Computed values

Ga2SnO4 (Ama2), (100) surface, ending in SnO over O, from the bulk band edges | HSE06 | electron affinity 2.7 eV
monoclinic magnesium manganite (Cm), (111̄) surface plane, top layer half a layer of Mg, then Mn₂O₄, from the bulk band edges | HSE06 | electron affinity 3.5 eV
cubic double perovskite BYNO, (111) surface plane, top layer half a layer of Y, then BaO₃, from the bulk band edges | r²SCAN | electron affinity -0.4 eV
orthorhombic germanium dioxide (Pna2₁), (010) surface plane, top layer O, then Ge, O and O, from the bulk band edges | r²SCAN | electron affinity 5.3 eV
Cs2NaCrF6 (R-3m), (11-20) surface, ending in 2 F over Cs2NaCrF2, from the bulk band edges | HSE06 | electron affinity 1.7 eV
double perovskite Sr₂GdSbO₆, (001) surface plane, top layer 2 O, then GdSb, from the bulk band edges | HSE06 | electron affinity 0.8 eV
Sr2Cu(PO4)2 (C2/m), (001) surface, ending in O over O and Sr, from the bulk band edges | r²SCAN | electron affinity 4.3 eV
cubic ordered CdTe₀.₂₅Se₀.₇₅ (P4̄3m), (100) surface plane, top layer half a layer of Cd, then 2 Se, from the bulk band edges | HSE06 | electron affinity 4.5 eV
trigonal Ba₃TeS₂ (P3̄m1), (101̄2) surface plane, top layer Ba₃TeS₂, then Ba₃TeS₂, from the bulk band edges | r²SCAN+rVV10 | electron affinity 2.4 eV
monoclinic BaRh₂Si₉ (C2/c), (021) surface plane, top layer Ba (out of BaRh), then Si, Rh (out of BaRh) and Si, from the bulk band edges | r²SCAN | electron affinity 2.9 eV
orthorhombic BaZnTe₂O₇ (Ama2), (010) surface plane, top layer Ba, then 2 O, from the bulk band edges | r²SCAN | electron affinity 2.5 eV
monoclinic MnIn₂Zr₂S₆ (C2/m), (101̄) surface plane, top layer 3 S, then MnIn₂Zr₂, from the bulk band edges | HSE06 | electron affinity 3.6 eV
C6H10Cu2N20 (P21/c), (010) surface, ending in H over NH2, from the bulk band edges | r²SCAN+rVV10 | electron affinity 4.5 eV
monoclinic BaIr₂Si₉ (C2/c), (010) surface plane, top layer half a layer of Si, then Ba, from the bulk band edges | HSE06 | electron affinity 4.1 eV
V2S3 (P21/m), (10-1) surface, ending in S over S and V, from the bulk band edges | r²SCAN | electron affinity 5.1 eV
monoclinic Sr₂RhF₇ (P2₁/c), (001) surface plane, top layer Sr, then F, F and F, from the bulk band edges | r²SCAN | electron affinity 2.7 eV